Calculated properties

We ran PBE0-D3(BJ)//ωB97X-D3(BJ) on the dissociative attachment process e + CHF2I → H⁻ + CF2I in the gas phase (remark: not checked against measurements) and found that its thermodynamic threshold energy at 0 K is 3.41 eV.